scheelite SrWO4 in I41/a by r²SCAN's bands fitted to HSE06's (with spin-orbit coupling) -> band-gap energy of the bands employed, from HSE06 with spin-orbit coupling (SOC) 6.01 eV
TlLaSe2 in R-3m by r²SCAN's bands fitted to HSE06's (with spin-orbit coupling) -> band-gap energy of the bands employed, from HSE06 with spin-orbit coupling (SOC) 2.05 eV